DFT results

Compound	Case	Functional	Remark	Impurity segregation energy from the most stable site in the tungsten bulk (negative if the impurity is bound) [eV]
asymmetric CSL grain boundary in bcc W (Σ = 27, 35.4°, (1 4̄ 1)/(1̄1 4̄ 5)) with an C interstitial	site ranked 11 of 77 from the most stable by a learned potential, 0.78 solute atoms per nm²	RPBE	not checked against measurements	-2.25